Calculated properties

HISS gives interstitial H in amorphous In-Ga-Zn-O with an In:Ga:Zn atomic ratio of 2:1:2 (161-atom cell, configuration 5) (remark: a learned potential made the glass; the activation energy is too high, to judge by measurements) a long-range diffusion barrier relative to the most stable site, q = +1 of 1.64 eV.
DD-PBE0 predicts that oxygen vacancy, amorphous InGaZnO4, 3 K/ps cooling (168-atom cell, configuration 1) (remark: a learned potential made the glass; not checked against measurements; the highest saddle's energy is only estimated) has a long-range diffusion barrier relative to the most stable site, q = +2 of 1.60 eV.